Simulation summary

Calculations on a self-trapped electron in triclinic Y₂MoO₃(SeO₃)₃ [P1̄] with r2SCAN yield a trapping energy E_trap of 0.72 eV, a level position below the CBM of 1.59 eV and a strain energy of the distorted lattice of 0.87 eV.